Ti3MnRh4 (P4/mmm), neutral V(Ti) (next to 4 Mn, 8 Rh and 2 Ti), 32-atom cell, from the pure elements
functional: DFT-PBEsol
remark: not the ground state
defect formation energy: 2.69 eV

WMo (R3), neutral W-on-Mo antisite (14-fold site), 32-atom cell, Mo-rich
functional: DFT-r2SCAN
defect formation energy: -0.19 eV

InCoSb (F-43m), neutral In interstitial, 24-atom cell, from the pure elements
functional: DFT-PBEsol
defect formation energy: 2.61 eV

Au8Al (I4/mmm), (101) surface, 3.6 Å film
functional: DFT (LDA)
calculated bandgap energy: 0.00 eV

Cu2SnTe3 (Cm), Si(Sn), 1 in 5
functional: DFT-PBEsol
density of states within about 0.4 eV of the Fermi energy: 0.212 states/eV per atom

Ba4PdSeI2 (P2/m), neutral Se-on-I antisite (site 1 of 2), 32-atom cell, from the pure elements
functional: PET-OMAD-S (machine-learned potential)
defect formation energy: -0.72 eV

cadmium pyroborate (P-1), Al(Cd) (site 2 of 2), 1 in 8
functional: DFT-r2SCAN
lattice parameter along the a axis: 3.438 Å
b-axis lattice constant: 6.350 Å
length of lattice vector c: 9.845 Å
average distance from the dopant site to its 6 nearest neighbors: 2.015 Å
ΔV_atom/V_atom: -2.097 %

YGaAl6N8 (P-42m), neutral V(Al) (site 1 of 3), 32-atom cell
functional: PBEsol+SOC
remark: doubtful: the cell, or its vacuum, may be too small for this result
net spin magnetic moment per cell: 0.999 μ_B
largest local magnetic moment (spin contribution): 0.311 μ_B

FrCdP (P4/nmm)
functional: PET-MAD-S 1.6+D3(BJ) (machine-learned potential)
ΔE_f: -0.44 eV per atom

orthorhombic magnesium silicon nitride, Mn(Mg), 1 in 8
functional: DFT-HSE06
ΔE_sub: 1.13 eV

ordered Cd0.5Zn0.5Se (I-42d), neutral Cd(Zn), 32-atom cell, from the pure elements
functional: DFT-r2SCAN
defect formation energy: 0.25 eV

(11-20)-oriented Ti4SiC2As surface (P-6m2), 7.7 Å film
functional: vdW-DF3-opt1
density of states within about 0.2 eV of the Fermi energy: 0.480 states/eV per atom